Calculated properties

At the OFR2 level, monoclinic Sr2Lu2Cu2Se3S3 (space group Cm) (remark: doubtful: it includes the strain energy of another functional's geometry) shows an enthalpy of mixing ΔH_mix from the Cmcm end members SrLuCuSe3 and SrLuCuS3 of 3.435 meV/atom.